Calculations on intermetallic Fe₄CoAl₂ (space group R-3m, no. 166) with r²SCAN yield a density of 6.68 g/cm³, an energy above competing phases of 54 meV/atom, a cohesive energy of 4.58 eV/atom and a states at Fermi level of 0.53 per eV per atom.

In experiments on Bi2Te2Se (R-3m), the density is 7.5 g/cm³ (kawazulite). Calculations on tetradymite-type Bi₂Te₂Se (space group R-3m, no. 166) with r²SCAN+rVV10 yield a density of 7.56 g/cm³, an energy above competing phases of -12 meV/atom and a cohesive energy of 2.91 eV/atom.

With r²SCAN, we obtain for rubidium zinc arsenide (Rb₂Zn₅As₄) (space group Cmcm, no. 63) a density of 5.45 g/cm³, an energy above competing phases of 4 meV/atom and a cohesive energy of 2.29 eV/atom.

Calculations on nickel gallium chromium oxide (NiGaCrO₄) (space group P4₁22, no. 91) with r²SCAN+U yield a density of 5.74 g/cm³ and an energy above competing phases of -29 meV/atom.

With r²SCAN, we obtain for intermetallic MnPt₅ (space group Cmmm, no. 65) a density of 18.89 g/cm³, an energy above competing phases of -4 meV/atom, a cohesive energy of 5.63 eV/atom and a states at Fermi level of 0.77 per eV per atom.

With r²SCAN, we obtain for radium barium oxide (Ra₂BaO₃) (space group P-3m1, no. 164) a density of 7.75 g/cm³, an energy above competing phases of 4 meV/atom and a cohesive energy of 4.85 eV/atom.

Calculations on barium phosphide (Ba₃P₄) (space group Fdd2, no. 43) with r²SCAN+rVV10 yield a density of 4.26 g/cm³, an energy above competing phases of -36 meV/atom and a cohesive energy of 4.17 eV/atom.

With r²SCAN, we obtain for intermetallic LuNiSn₄ (space group Cmmm, no. 65) a density of 8.67 g/cm³, an energy above competing phases of 68 meV/atom, a cohesive energy of 3.94 eV/atom and a states at Fermi level of 0.37 per eV per atom.

In the lab, Zr2Ni3 (amorphous) shows a density of 7.81 g/cm³. With r²SCAN, we obtain for intermetallic Zr₂Ni₃ (space group Cmcm, no. 63) a density of 7.94 g/cm³, an energy above competing phases of 94 meV/atom, a cohesive energy of 5.41 eV/atom and a states at Fermi level of 0.64 per eV per atom.

Calculations on Ni3(PO4)(P2O7) (space group P21/c) with r²SCAN+U yield a density of 3.78 g/cm³ and an energy above competing phases of 69 meV/atom.

Calculations on Hf3Pd4 (space group R-3) with r²SCAN yield a density of 12.95 g/cm³, an energy above competing phases of 16 meV/atom, a cohesive energy of 5.80 eV/atom and a states at Fermi level of 0.54 per eV per atom.

Calculations on Ga₅As₃Se₃ (space group Pmm2, no. 25) with r²SCAN yield a density of 5.09 g/cm³, an energy above competing phases of 5 meV/atom and a cohesive energy of 3.32 eV/atom.

Calculations on intermetallic MnPt₇ (space group P4/mmm, no. 123) with r²SCAN yield a density of 19.50 g/cm³, an energy above competing phases of 17 meV/atom, a cohesive energy of 5.61 eV/atom and a states at Fermi level of 1.24 per eV per atom.

Calculations on zirconium molybdenum germanide (ZrMoGe) (space group Pnma, no. 62) with r²SCAN yield a density of 8.23 g/cm³, an energy above competing phases of -32 meV/atom, a cohesive energy of 5.71 eV/atom and a states at Fermi level of 0.40 per eV per atom.

Calculations on YSb₃Se₆ (space group P2₁/m, no. 11) with r²SCAN+rVV10 yield a density of 5.73 g/cm³, an energy above competing phases of 46 meV/atom and a cohesive energy of 3.61 eV/atom.

With r²SCAN, we obtain for ThOs4B4 (space group P42/n) a density of 14.91 g/cm³, an energy above competing phases of -47 meV/atom, a cohesive energy of 7.50 eV/atom and a states at Fermi level of 0.05 per eV per atom.

Calculations on Y8C3O (space group R-3m) with optB86b-vdW yield a density of 4.88 g/cm³, an energy above competing phases of 15 meV/atom and a states at Fermi level of 0.80 per eV per atom.

With r²SCAN+rVV10, we obtain for intermetallic RbAu₄Pb₄ (space group P4₂/nmc, no. 137) a density of 11.30 g/cm³, an energy above competing phases of 18 meV/atom, a cohesive energy of 3.28 eV/atom and a states at Fermi level of 0.34 per eV per atom.

Calculations on BaSb2 (space group P21/m) with r²SCAN yield a density of 5.82 g/cm³, an energy above competing phases of -2 meV/atom, a cohesive energy of 3.27 eV/atom and a states at Fermi level of 0.07 per eV per atom.

With r²SCAN+rVV10, we obtain for magnesium gallium selenide (Mg₃Ga₂Se₆) (space group R3, no. 146) a density of 3.98 g/cm³, an energy above competing phases of 55 meV/atom and a cohesive energy of 3.59 eV/atom.

With r²SCAN+rVV10, we obtain for silver magnesium selenide (AgMg₃Se₄) (space group Pm-3m, no. 221) a density of 5.08 g/cm³, an energy above competing phases of 14 meV/atom, a cohesive energy of 3.55 eV/atom and a states at Fermi level of 0.16 per eV per atom.

With r²SCAN+rVV10, we obtain for intermetallic Zr₅Al₄ (space group P6₃/mcm, no. 193) a density of 5.27 g/cm³, an energy above competing phases of 65 meV/atom, a cohesive energy of 5.43 eV/atom and a states at Fermi level of 0.67 per eV per atom.

When Th3B2C3 (P2/m) is measured, the density is 9.94 g/cm³ (from unit cell). With r²SCAN, we obtain for Th₃B₂C₃ (space group P2/m, no. 10) a density of 9.66 g/cm³, an energy above competing phases of 4 meV/atom, a cohesive energy of 7.17 eV/atom and a states at Fermi level of 0.30 per eV per atom.

Calculations on SrCaMgAs2 (space group Cmc21) with r²SCAN+rVV10 yield a density of 3.81 g/cm³, an energy above competing phases of -23 meV/atom and a cohesive energy of 3.72 eV/atom.